First-principles data

Q: What does PBEsol on HSE06 geometries give for B on Si's site next to F on O's site in HfSiO4 (I41/amd) (charge +1, spin 1/2, about Cs symmetry, nucleus: O with 1 Si at 1.63 Å and 2 Hf at 2.09 to 2.34 Å, 2.85 Å from the atom with the most spin, mean of 2 alike) (remark: the sign means little, as η is near 1)?
A: The ¹⁷O NQCC is 2.44 MHz.

Task: estimate the r²SCAN on HSE06 geometries result for Ru on Ge's site in rutile GeO2 (P42/mnm) (charge +1, spin 3/2, about D2h symmetry, nucleus: O with 2 Ge at 1.90 to 1.95 Å and 1 Ru at 1.91 Å, 1.91 Å from the atom with the most spin, mean of 4 alike).
Answer: ¹⁷O NQCC 6.16 MHz and site spin magnetisation (Voronoi-cell integration) 0.153 electrons